At the r2SCAN+rVV10 level, SrSiAs₂ (space group I4̄2d) shows a V/N of 25.1 Å^3/atom.